Simulation summary

BaSrHfZrO6 in F-43m; r2SCAN meta-GGA; heat of formation -3.60 eV/atom
ZrNi3Ge2 in C2/m, no. 12; GGA-PBEsol; heat of formation -0.60 eV/atom